Calculated properties

compound & space group & case & method & result \\
\hline
In2Hf3N2 & R-3m & - & r2SCAN & mass density 11.49 g/cc; formation energy ΔEcp relative to the most competing phases 98 meV per atom; E_coh 5.90 eV/atom; total density of states (TDOS) at EF 0.52 per eV per atom \\
Ba2AlTaO6 & Fm-3m & - & HSEsol & atomic volume 12.3 Å³/atom \\
Nb4TiHf2C5 & P-1 & - & r2SCAN & computed bandgap 0.00 eV \\
Fe4TiScGe2 & P4/mmm & (001) surface & r2SCAN & γ_surf 1.14 J/m^2 \\